Ga2Hg (space group Fm-3m, #225) was studied in r²SCAN (remark: doubtful), where its mean Fermi velocity equals 11.70 10⁵ m/s.
Within PBEsol, alpha-Ti (space group P63/mmc) (at 3 GPa) (remark: doubtful) is found to have a mean Fermi velocity of 2.631 10⁵ m/s.
Within r²SCAN, ordered AgIn0.5Ga0.5 (space group P4/mmm, #123) (remark: doubtful) is found to have a mean Fermi velocity of 11.80 10⁵ m/s.
TiGe (space group P6_3/mmc, #194) was studied in PBEsol (remark: doubtful), where its mean Fermi velocity equals 3.199 10⁵ m/s.